First-principles data

the antipolar Pbca phase of Hf0.75Zr0.25O2 with Mg substituted on 3.12% of the cation sites and 1.56% of the O sites vacant for charge compensation (zero stress, one Hf23Zr8MgO63 special quasirandom structure (SQS)) was studied in r²SCAN+rVV10, where its effective CN of O equals 3.4 and its average bond length lav of O equals 2.132 Å. Within RPBE//rev-vdW-DF2, H atom adsorbed on Mo(321) at a C6H6 precoverage of 1.8 nm⁻² (cell cross-section 1.67 nm^2) (remark: the same calculation in rev-vdW-DF2 missed its lab check on clean surfaces) is found to have a formation energy relative to H2(g) of -0.61 eV.